Computed values

Task: estimate the DFT (PBE) result for a LaAlO$_{3}$(100) slab (No. 140) (8.1 Å thick film).
Answer: calculated band-gap energy 3.69 eV
In experiments on bulk LaAlO3 (perovskite), the band gap is 5.6 eV (d-state bandgap).